RPBE//rev-vdW-DF2 predicts that the reaction CCHC* → CHC* + C* on Ru(0001) precovered with 3.9 CN per nm² (1.02 nm² cell) has a reverse activation energy relative to the separately adsorbed products of 0.83 eV and a difference in gas-referenced transition-state energy between the covered and clean surfaces (covered − clean) of 0.77 eV.